{"compound": "TiMoN₂", "space_group": "Pmm2, #25", "method": "PBEsol", "atomic volume [Å3/atom]": 9.6}
{"compound": "SrCu", "space_group": "I4/mmm", "method": "MS-B86bl", "formation enthalpy [eV atom⁻¹]": 0.03}
{"compound": "Ca₆HfS₈", "space_group": "Fm-3m, #225", "method": "HSE06", "a-axis lattice constant [Å]": 11.31, "mass per unit volume [g/cm³]": 3.099, "mean nearest-neighbor separation [Å]": 2.707, "shortest S–neighbor distance in the first coordination shell [Å]": 2.570, "first-shell S bond distance (max.) [Å]": 2.840}
{"compound": "Ti₂Co₃Ni₂Al₃", "space_group": "P4mm, #99", "system": "uniaxial [100] strain of +4.5%, laterally clamped", "method": "PBEsol", "net magnetic moment μ [μ_B/atom]": 0.01}